DFT results

In2Al2P3Sb (space group R3m), +2% biaxial strain in the (11-20) plane, other dimensions held / HSE06 / avg. NN distance r_NN: 2.493 Å / minimum first-shell distance around P: 2.392 Å / longest center-to-vertex distance in the P coordination polyhedron: 2.590 Å
La6P2Se3S (space group C2) / PET-OMat-S (machine-learned potential) / cell volume per atom: 27.6 A^3/atom
tetragonal CuMnSe2 (space group P-4m2) / r2SCAN+rVV10 (remark: without LO-TO splitting) / highest-frequency Γ mode without LO–TO splitting: 261 cm-1
tetragonal SnZrTe (space group P4/nmm) / PBEsol / E_f: -0.77 eV/atom